Calculated properties

Crystal	Space group	Case	Functional	Remark	Result
RuFeSi(100) surface	Cmcm	7.6 Å thick layer	PBEsol	-	workfunction 5.18 eV
SrPS4	P-1	-	PET-MAD-S 1.6 (machine-learned potential)	-	E_form -1.10 eV atom⁻¹
IrPdSi	F-43m	neutral H interstitial, 48-atom cell	r2SCAN	-	density of states within about 0.4 eV of the Fermi energy 0.326 states/eV per atom
Ti3Sn	I4/mmm	Nb-on-Ti substitution (Nb_Ti) (site 1 of 2), 1/27 substitution	r2SCAN	-	density of states within about 0.4 eV of the Fermi energy 1.134 states/eV per atom
V4Co2Ni3	Fmm2	-	r2SCAN	-	density of states within about 0.4 eV of the Fermi energy 1.190 states/eV per atom; V4Co5–V4Ni5 mixing energy (I4/mmm endmembers as reference) 22.09 meV/atom
CsKAgSb(110) surface	Ama2	7.7 Å thick layer	HISS	-	workfunction 2.59 eV
Mg3TiNi4	P4/mmm	-	PET-OMat-S (machine-learned potential)	-	atomic volume 14.0 Å³ per atom
La2Cu2O5	Pbam	Gd-on-La substitution (Gd_La), 1/8 substitution	r2SCAN	doubtful	net spin magnetisation per cell 3.078 μB